crystal	symmetry	case	functional	remark	result
H/Si(001)-(2×1) (fully covered apart from the reacting sites)	-	band of the antisymmetric deformation of GeH3 bonded to Si (4 modes per cell) at the reacting site after the step Ge2H6(g) → GeH3* + GeH3* (at the two atoms of one dimer (bare Si and bare Si)), supercell cross-section 2.4 nm²	rev-vdW-DF2	the product may have lower forms	intensity-weighted average harmonic wavenumber 847 cm⁻¹
α-cristobalite SiO2(101) with 2.4 OSiMe3 and 2.4 OH per nm²	-	band of the rock of CH3 bonded to Si (mixed with the antisymmetric Si-C stretch of CH3 bonded to Si; motion of the slab's own bonds; the 3rd highest in wavenumber of 3 such; 12 modes per cell), 1.6 nm² cell	r2SCAN+rVV10	such values missed their lab check in r2SCAN+rVV10; one of several forms of this termination; less sure, as it couples to atoms that were held	intensity-weighted average harmonic wavenumber 682 cm⁻¹; ω_harm (D in place of H) 534 cm⁻¹
β-silicon nitride	P6₃/m	O_{N}-V_{Si} pair, charge -3, Cs symmetry, local vibrational mode: the only one found about its light atoms, in a phonon gap	r2SCAN	its lab check passed, but had no case like this; further local modes may be missing; may lie within the host's longitudinal optical band	mode frequency (harmonic) 758 cm⁻¹
hydroxylated monoclinic HfO2(-111), with 2.3 terminal OH and 2.3 bridging OH per nm²	-	band of the antisymmetric Hf-O stretch of O bonded to two Hf (mixed with the antisymmetric Hf-O stretch of O bonded to three Hf; one mode per cell) at the reacting site after the step O-H* + O-HfCl3* → (O)2HfCl2* + HCl (earlier: HfCl4 binds at O-H and loses Cl as HCl), 1.3 nm² cell	rev-vdW-DF2	such values missed their lab check in r2SCAN+rVV10; the product may have lower forms	harmonic normal-mode frequency 796 cm⁻¹
sapphire (alumina)	-	Hf_{Al}-Hᵢ pair, charge -2, C1 symmetry, local vibrational mode: the 3rd highest of 3, a bend or wag of H across its bonds to Al and Hf	r2SCAN	-	mode frequency (harmonic) 1110 cm⁻¹
4H-silicon carbide	P6₃mc	Cl_{C}-Si_{C} pair, 4H polytype, charge +3, C1 symmetry, local vibrational mode: the 2nd highest of 2, in a phonon gap	HSE06 at r2SCAN's lattice	its lab check passed, but had no case like this	mode frequency (harmonic) 689 cm⁻¹
zinc-blende Si₀.₅Ge₀.₅	F4̄3m	P_{Ge}-Hᵢ pair, an ordered alloy, charge 0, C3v symmetry, local vibrational mode: the 2nd highest of 4, a bend or wag of H across its bond to Si, 2-fold degenerate	PBEsol at r2SCAN's lattice	-	harmonic vibrational frequency (64-site supercell, single k-point) 723 cm⁻¹